amorphous Ga-Zn-O with Ga:Zn = 1:2, Ga atom (bonded to 4 O; 2.52 Å from the defect) at interstitial H (charge -1; as a hydroxyl; nearest metals Zn at 2.4 Å, Zn at 2.4 Å, Ga at 2.5 Å, Zn at 2.9 Å and Zn at 3.1 Å) by DFT-r2SCAN (remark: not checked against measurements; a learned potential made the glass; metals trap two of the electrons, and in HSE06 such forms are almost never as stable as charge +1; includes a lasting rearrangement of the glass; without the cell's charged background, about 0.2 eV higher per unit of positive charge; with the core hole its sign may differ) → initial-state Ga 1s core-level binding energy shift relative to the Ga average in the defect-free film -0.33 eV, initial-state chemical shift of the Ga 1s XPS binding energy from the same atom's defect-free value 0.22 eV